First-principles data

crystal  space group  functional  result  observed
LaNiC2  Amm2, #38  PBE  heat of formation -0.25 eV/atom  -
chalcopyrite ZnGeAs2  -  revPBE  lattice parameter a 5.796 Å; c 11.438 Å  a = 5.672, c = 11.153 Å (chalcopyrite, 298 K)